Calculated properties

Crystal  System  Method  Remark  Result
Ge(110), with one H on each top Ge atom  etch step (*Ge)(*GeH)2GeCl + HCl(g) → (*GeH)2GeCl2 + *GeH (HCl breaking the Ge-Ge back bond), 1.36 nm² cell  HSE06-D3(BJ)//r2SCAN+rVV10  not checked against measurements  reactant adsorption energy (negative if bound) -0.23 eV; product energy relative to the separated reactants -0.02 eV
α-cristobalite SiO₂(101) surface with 4.9 NH₂ groups per nm²  etch step (*O)3Si(NH2) + H2O(g) → (*O)3Si(OH) + NH3(g) (H2O replacing NH2), simulation box with 1.63 nm² in-plane area  HSE06-D3(BJ)//r2SCAN+rVV10  not checked against measurements; the surface is metastable, as it has a lower form  reactant adsorption energy (negative if bound) -0.53 eV; overall reaction energy (isolated reactants to isolated products) -0.31 eV; ΔE_rxn (separated reactants → separated products, best site found) -0.51 eV; adsorbed product complex energy with respect to the isolated reactants -0.58 eV
Si(001)-(2×1):H surface with SB steps of the rebonded type, bare only at the reaction site  reaction PH2C(CH3)3(g) → PH2* + C(CH3)3* (dissociative adsorption) at two neighbouring rebonded atoms at a step's foot (bare Si and bare Si), slab model with a 4.73 nm² lateral cell  r2SCAN+rVV10  not checked against measurements  adsorption energy before reaction (negative if bound) -1.63 eV; reaction energy from separated reactants to product -2.83 eV